First-principles data

YGaI4 (C2/m) | r²SCAN+rVV10 | hole conductivity effective mass (directional harmonic mean) 0.508 mₑ
Ag2GeS2Se (Cmc2_1) | N12 (remark: doubtful) | hole conductivity effective mass (directional harmonic mean) 0.896 mₑ
Li2TlI3 (P-4m2) | mBEEF (remark: doubtful) | hole conductivity effective mass (directional harmonic mean) 1.425 mₑ
BeZnSi2As4 (I-4) | DFT-PBEsol | hole conductivity effective mass (directional harmonic mean) 0.202 mₑ | Hill shear modulus 50.49 GPa | Young's modulus (Voigt–Reuss–Hill average) 124.7 GPa | elastic stiffness coefficient c11 125.9 GPa | elastic stiffness coefficient c12 53.66 GPa | elastic stiffness coefficient c13 54.95 GPa
MgPdO3 (R-3) | DFT-PBEsol | hole conductivity effective mass (directional harmonic mean) 2.975 mₑ | Hill shear modulus 74.86 GPa | Young's modulus (Voigt–Reuss–Hill average) 195.8 GPa | elastic stiffness coefficient c11 286.6 GPa | elastic stiffness coefficient c12 134.1 GPa | elastic stiffness coefficient c13 119.8 GPa
K2PbGe2Se4 (C2/m) | DFT (r2SCAN) (remark: doubtful) | hole conductivity effective mass (directional harmonic mean) 0.529 mₑ
InGa3P3Sb (P3m1) | HISS+SOC (remark: doubtful: the gap is so narrow that the bands may be inverted) | hole conductivity effective mass (directional harmonic mean) 0.186 mₑ
Pb8Se3S3Te2 (F222) | vdW-DF-cx (remark: doubtful: the gap is so narrow that the bands may be inverted) | hole conductivity effective mass (directional harmonic mean) 0.111 mₑ
Zr2Pt2AlBi (I-42d) | DFT (r2SCAN) | hole conductivity effective mass (directional harmonic mean) 0.651 mₑ
CaThI6 (C2/m) | r²SCAN+D3(BJ) | hole conductivity effective mass (directional harmonic mean) 1.273 mₑ
Mg2SbPO6 (Cmcm) | DFT-PBEsol | hole conductivity effective mass (directional harmonic mean) 2.371 mₑ
Sb2SnTe3Se2 (P1) | MS-B86bl | hole conductivity effective mass (directional harmonic mean) 0.766 mₑ
CsK3V4N8 (P-4m2) | mBJ (remark: doubtful) | hole conductivity effective mass (directional harmonic mean) 0.369 mₑ
CrAlSe3 (P21/m) | HISS | hole conductivity effective mass (directional harmonic mean) 0.536 mₑ | maximum atom-resolved spin moment 3.182 μB
NiCO5 (P1), sheet, 1 layer | r²SCAN+rVV10 (remark: doubtful: the run may have ended in a false, metastable or unconverged electronic or spin state) | hole conductivity effective mass (directional harmonic mean) 1.849 mₑ | maximum atom-resolved spin moment 1.463 μB
Pb2CN2Br2 (C2/m) | DFT (r2SCAN) | hole conductivity effective mass (directional harmonic mean) 0.680 mₑ | Hill shear modulus 13.58 GPa | Young's modulus (Voigt–Reuss–Hill average) 35.70 GPa | ν_VRH 0.315 | v_L (polycrystal) 2.843 km/s | v_t (polycrystal) 1.478 km/s